Calculated properties

According to HSE06 hybrid DFT, Cs2NaAlBr6 (Fm-3m) has a conduction-band effective mass of 0.35 mₑ.
At the WC level, SrCa2P2 (P-3m1) shows a conduction-band effective mass of 0.71 mₑ.